Calculations on PrCrO₄ (praseodymium chromate(V)) (I4₁/amd) with r2SCAN linear response, Monte Carlo yield a Néel temperature by linear response of 30 K.